DFT results

crystal, space group, case, method, remark, electron affinity χ [eV], measured
ordered AlP₀.₂As₀.₈ (11-20), "R3m, No. 160", 6.0 Å thin film, WC, -, 5.1, -
silver bismuth sulfide AgBiS₂, "R-3m, No. 166", "(11-20) facet, 8.0 Å thin film", PBE, -, 3.8, -
alpha-PbF2, Pnma, "(010) surface, 3.9 Å film", HSE06@PBE, -, 1.9, -
HgCd₂S₂Se (11-20), "P3m1, No. 156", 8.4 Å thin film, PBE+D3(BJ), -, 4.5, -
ordered ZnS₀.₅Te₀.₅ (11-20), "P3m1, No. 156", 8.1 Å thin film, PBE, -, 3.4, -
magnesium zinc sulfide MgZn₂S₃, "Cm, No. 8", "(010) facet, 17.2 Å thin film", optB88-vdW, -, 3.5, -
ordered Sn₀.₅Ge₀.₅ (110), "F-43m, No. 216", "film thickness: 10.8 Å, termination: H", r2SCAN, -, 3.8, -
4H-SiC (10-10), -, "film thickness: 10.7 Å, termination: H", LDA, -, 2.3, -
double perovskite LiBa₂ReO₆ (110), "Fm-3m, No. 225", 11.4 Å thin film, PBEsol, -, 3.8, -
potassium bismuth sulfide KBiS₂, -, "slab model of the (11-20) surface, ~10 Å thick, outermost K replaced by Na", LDA, -, 4.0, -
B1 MgSe (001), -, 13.6 Å thin film, PBE, -, 3.4, -
Ga4TeSe3, Cm, "sheet, 1 layer", r2SCAN, doubtful, 3.8, -
delta-GaSe, -, "isolated sheet, 4L", LDA, doubtful, 4.5, GaSe (phase not stated): electron affinity 3.35 eV
NaSb, P21/c, "(001) surface, 16.4 Å film", PBEsol, -, 2.8, -
HfO2, -, "(100) film, about 7 Å thick", optB88-vdW, -, 2.3, -
ferroelectric LiNbO₃ (11-20), "R3c, No. 161", 10.1 Å thin film, PBEsol, -, 4.0, LiNbO3 (R3c): electron affinity 1.5 eV